Computed values

DFT (PBEsol) gives the (1 0 0) TiIrO₄ surface in Cmmm, orthorhombic (9.6 Å film) an average nearest-neighbor distance ⟨dNN⟩ of 1.922 Å, a z_max − z_min of the slab's atomic positions of 8.790 Å and a minimum interatomic distance of 1.845 Å. rSCAN gives the (1 1 0) LiF surface (12.9 Å film) a VBM depth below vacuum of 7.6 eV. As measured, LiF (Fm-3m) has an ionisation energy of 12 eV (approximate value, top of F 2p valence band). DFT (r2SCAN) gives the (1 0 0) Pb₂SnSe₃ surface in Immm, orthorhombic (4.3 Å film) an average nearest-neighbor distance ⟨dNN⟩ of 2.778 Å, a z_max − z_min of the slab's atomic positions of 2.095 Å and a minimum interatomic distance of 2.732 Å. SCAN gives SrCaBrCl₃ in R3m, rhombohedral (remark: doubtful: it includes the strain energy of another functional's geometry) a ΔH_mix relative to SrCaCl₄ (R-3m) and SrCaBr₄ (R-3m) of 14.07 meV per atom. DFT (PBEsol) gives Zn replacing Na in Na₂SiO₃ in Cmc2₁, orthorhombic (12.5% Zn) (remark: doubtful) a total spin magnetic moment of the cell of 0.267 μB and a maximum spin magnetic moment on a single atom of 0.072 μB. DFT (r2SCAN) gives Rb₃Bi in P6₃/mmc, hexagonal (remark: doubtful: it includes the strain energy of another functional's geometry) a formation energy per atom of -0.5 eV per atom. DFT (PBE) gives the (001) surface of GeSiO4 in P21 (14.3 Å film) a VBM depth below vacuum of 8.1 eV. EAM (force field) gives FeCo₃ in Pmmm, orthorhombic a V/N of 11 Å³ per atom. DFT (r2SCAN) gives ilmenite-type CaSnO₃ a formation energy per atom of -2.5 eV per atom. HSE06@PBE gives ordered Mg₀.₈Zn₀.₂O in I4/m, tetragonal a calculated width of the largest electronic gap close to EF of 5.238 eV and a calculated ε(lowest unoccupied) − ε(highest occupied) of 5.238 eV. DFT (r2SCAN) predicts that the (1 0 0) LiFeP surface in P4/nmm, tetragonal (3.7 Å film) (remark: doubtful) has a work function of 3.9 eV. DFT-LDA gives the (0 0 1) theta-Al₂O₃ surface (16.4 Å film) a VBM depth below vacuum of 7.0 eV.